Compound  Space group  Case  Method  Volume [Å³ per atom]
CuPN2  I-42d  +0.8% biaxial strain in the (100) plane  r²SCAN  9.6
InAlPSb  P21/m  -  r²SCAN  23.0